compound; case; functional; remark; Zn 1s BE shift (initial state only) vs. mean Zn BE of the defect-free film [eV]; initial-state Zn 1s core-level binding energy shift relative to the same atom in the defect-free structure [eV]
amorphous indium zinc oxide with an atomic In:Zn ratio of 1:5; "Zn atom (bonded to 3 O and 1 H; to 4 O without the defect; 1.86 Å from the defect) at an O vacancy holding two H (charge 0; as two H on metals; the missing O was bonded to 4 Zn; nearest metals Zn at 1.7 Å, Zn at 2.0 Å, Zn at 2.1 Å, Zn at 2.6 Å and In at 3.1 Å)"; r²SCAN; "not checked against measurements; a learned potential made the glass; with the core hole its sign may differ"; 0.61; 0.81